{"compound": "the reaction CCCHCHCC* → CCCHCCC* + H* on Al/Ir-terminated IrAl(110)", "method": "RPBE//rev-vdW-DF2", "remark": "a much lower path may exist", "activation barrier from the adsorbed reactant [eV]": 2.20}
{"compound": "SiH₂I* → SiHI* + H* on the Si-terminated NbSi₂(10-12) surface", "method": "optB88-vdW//rev-vdW-DF2", "remark": "the same calculation in rev-vdW-DF2 missed its lab check; a bond is so stretched that an adsorbate may be little more than its pieces; further bonds break past the saddle", "activation barrier from the adsorbed reactant [eV]": 0.24}
{"compound": "CNH₂* → NH₂* + C* step on the tetragonal MoSi₂(112) surface with Si termination", "method": "r²SCAN+rVV10//rev-vdW-DF2", "remark": "the same calculation in rev-vdW-DF2 missed its lab check", "activation barrier from the adsorbed reactant [eV]": 1.18}
{"compound": "elementary step CH₂CH* + * → CH₂* + CH* on Rh(211)", "method": "rev-vdW-DF2", "remark": "this method missed its lab check", "activation barrier from the adsorbed reactant [eV]": 0.99}
{"compound": "the reaction Ru(cymene)* → Ru* + cymene* on Ru(10-11)", "system": "cymene: p-cymene", "method": "rev-vdW-DF2", "remark": "this method missed its lab check; the path may rise further; only an estimate, as no saddle converged", "activation barrier from the adsorbed reactant [eV]": 1.16}
{"compound": "*CCHCHCHC → *CCHCHCC + *H over Mo(110)", "method": "rev-vdW-DF2", "remark": "this method missed its lab check", "activation barrier from the adsorbed reactant [eV]": 0.60}
{"compound": "SiClOH(a) → SiOH(a) + Cl(a) on the Si-terminated (112) face of the tetragonal polymorph of WSi₂", "method": "rev-vdW-DF2", "remark": "this method missed its lab check", "activation barrier from the adsorbed reactant [eV]": 0.35}
{"compound": "reaction AlBr* → Al* + Br* on the Al/Sc-terminated Al₃Sc(111) surface", "method": "r²SCAN+rVV10//rev-vdW-DF2", "remark": "the same calculation in rev-vdW-DF2 missed its lab check", "activation barrier from the adsorbed reactant [eV]": 0.32, "energy of the transition state relative to the gas-phase reactant [eV]": -2.23}
{"compound": "reaction Al(C2H5)3* → Al(C2H5)2* + C2H5* on Al/Ni-terminated NiAl(110) precovered with 2.1 CH2CHCH2 per nm²", "system": "0.94 nm² surface supercell", "method": "optB88-vdW//rev-vdW-DF2", "remark": "the same calculation in rev-vdW-DF2 missed its lab check on clean surfaces' barriers; only an estimate, as no saddle converged", "activation barrier from the adsorbed reactant [eV]": 0.26, "energy of the transition state relative to the gas-phase reactant [eV]": -0.99, "energy of the transition state less that on the clean surface, both relative to the gas [eV]": -0.01}
{"compound": "the reaction Ti(CH3C(CH2)CH3)Br3* → TiBr3* + CH3C(CH2)CH3* on Al-terminated Al3Ti(110)", "method": "RPBE//rev-vdW-DF2", "activation barrier from the adsorbed reactant [eV]": 0.39}
{"compound": "reaction Ti(N(CH3)2)2* → Ti(N(CH3)2)* + N(CH3)2* on Si-terminated C49-TiSi2(021) (axes a < c < b)", "method": "optB88-vdW//rev-vdW-DF2", "remark": "the same calculation in rev-vdW-DF2 missed its lab check", "activation barrier from the adsorbed reactant [eV]": 0.34}
{"compound": "reaction Ni(dmap)2* → Ni(CH3N(CH3)CHCH(CH3)O)(dmap)* + H* on Ni/Si-terminated NiSi(111) precovered with 2.6 Si per nm²", "system": "1.54 nm² cell, dmap: 1-dimethylamino-2-propoxide", "method": "r²SCAN+rVV10//rev-vdW-DF2", "remark": "the same calculation in rev-vdW-DF2 missed its lab check on clean surfaces' barriers", "activation barrier from the adsorbed reactant [eV]": 2.28, "energy of the transition state relative to the gas-phase reactant [eV]": 0.23}
{"compound": "elementary step CNCNC* + * → CNC* + CN* on Ni(111)", "method": "r²SCAN+rVV10//rev-vdW-DF2", "remark": "the same calculation in rev-vdW-DF2 missed its lab check", "activation barrier from the adsorbed reactant [eV]": 0.66}
{"compound": "the reaction SiO* → O* + Si* on Si-terminated NiSi2(111)", "method": "rev-vdW-DF2", "remark": "this method missed its lab check", "activation barrier from the adsorbed reactant [eV]": 1.61, "energy of the transition state relative to the gas-phase reactant [eV]": -0.96}
{"compound": "*CH₃CH₂C → *CH₃CHC + *H over Ir(111)", "method": "r²SCAN+rVV10//rev-vdW-DF2", "remark": "the same calculation in rev-vdW-DF2 missed its lab check", "activation barrier from the adsorbed reactant [eV]": 0.72}
{"compound": "*HCOO → *CO₂ + *H over Cu(111)", "method": "rev-vdW-DF2", "remark": "this method missed its lab check", "activation barrier from the adsorbed reactant [eV]": 1.09}
{"compound": "elementary step CH₃C(CH₂)(CH₃)N* + * → CH₃C(CH₃)N* + CH₂* on W(110)", "method": "RPBE//rev-vdW-DF2", "activation barrier from the adsorbed reactant [eV]": 0.59}
{"compound": "the reaction AlH(CH3)Br* → Al(CH3)Br* + H* on Al-terminated γ-TiAl(110)", "method": "optB88-vdW//rev-vdW-DF2", "remark": "the same calculation in rev-vdW-DF2 missed its lab check", "activation barrier from the adsorbed reactant [eV]": 0.08, "energy of the transition state relative to the gas-phase reactant [eV]": -1.73}
{"compound": "reaction Ni(iPr-dad)* → Ni(CH3CH(CH2)NCHCHNCH(CH3)CH3)* + H* on Ni-terminated δ-Ni2Si(100) (axes b < a < c)", "system": "iPr-dad: 1,4-diisopropyl-1,4-diazabutadiene", "method": "RPBE//rev-vdW-DF2", "activation barrier from the adsorbed reactant [eV]": 1.46}
{"compound": "SiFI₃* → SiI₃* + F* step on ruthenium/silicon-terminated CsCl-type RuSi(110)", "method": "RPBE//rev-vdW-DF2", "remark": "only an estimate, as no saddle converged; further bonds break past the saddle; the reactant is unbound in this method, so this means little", "activation barrier from the adsorbed reactant [eV]": 0.92}
{"compound": "dissociation of an adsorbed C6 chain into 2 adsorbed CCC fragments on the Si-terminated TaSi₂(10-12) surface", "system": "chain-C6: a chain of bare carbon atoms", "method": "RPBE//rev-vdW-DF2", "remark": "the surface itself rearranges; a much lower path may exist", "activation barrier from the adsorbed reactant [eV]": 1.52}
{"compound": "Ti(NH)Br₃*-to-Ti(HBr)NBr₂* step over the N/Ti-terminated TiN(100) facet", "method": "rev-vdW-DF2", "remark": "this method missed its lab check", "activation barrier from the adsorbed reactant [eV]": 2.57}
{"compound": "elementary step *HF → *F + *H on the Si-terminated (111) surface of CoSi₂", "method": "r²SCAN+rVV10//rev-vdW-DF2", "remark": "the same calculation in rev-vdW-DF2 missed its lab check", "activation barrier from the adsorbed reactant [eV]": 0.28, "energy of the transition state relative to the gas-phase reactant [eV]": 0.04}
{"compound": "Mo(NH₂)F₅* → Mo(NH₂)F₄* + F* on the Mo/N-terminated β-Mo₂N(001) surface", "method": "r²SCAN+rVV10//rev-vdW-DF2", "remark": "the same calculation in rev-vdW-DF2 missed its lab check; may include the slab's own magnetism", "activation barrier from the adsorbed reactant [eV]": 0.43}
{"compound": "reaction Al(CH3CH(CH2)CH3)2(acac)* → Al(CH3CH(CH2)CH3)(acac)* + CH3CH(CH2)CH3* on Al-terminated RuAl(100)", "system": "acac: acetylacetonate", "method": "RPBE//rev-vdW-DF2", "activation barrier from the adsorbed reactant [eV]": 0.95, "energy of the transition state relative to the gas-phase reactant [eV]": 0.25}
{"compound": "reaction CCC* → C2* + C* on Si-terminated ZrSi2(021) (axes c < a < b)", "method": "r²SCAN+rVV10//rev-vdW-DF2", "remark": "the same calculation in rev-vdW-DF2 missed its lab check; the surface itself rearranges", "activation barrier from the adsorbed reactant [eV]": 1.51}
{"compound": "CH₃C(CH₃)NH* → CH₃C(CH₃)N* + H* on the Si-terminated Mo₃Si(110) surface", "method": "rev-vdW-DF2", "remark": "this method missed its lab check", "activation barrier from the adsorbed reactant [eV]": 1.15, "energy of the transition state relative to the gas-phase reactant [eV]": -0.24}
{"compound": "reaction CH₂C* → CH₂* + C* on Al-terminated θ-CuAl₂(001)", "method": "rev-vdW-DF2", "remark": "this method missed its lab check", "activation barrier from the adsorbed reactant [eV]": 1.72}
{"compound": "fragmentation of surface-bound COH into surface-bound OH and a carbon adatom on the silicon-terminated (011) face of MnP-type RhSi (axes chosen so that b < a < c)", "method": "RPBE//rev-vdW-DF2", "activation barrier from the adsorbed reactant [eV]": 1.01}
{"compound": "reaction AlH(N(CH3)2)2* → AlH(N(CH3)2)* + N(CH3)2* on Al/Co-terminated CoAl(110)", "method": "r²SCAN+rVV10//rev-vdW-DF2", "remark": "the same calculation in rev-vdW-DF2 missed its lab check; the slab's lower magnetic state isn't used", "activation barrier from the adsorbed reactant [eV]": 0.53, "energy of the transition state relative to the gas-phase reactant [eV]": -3.08}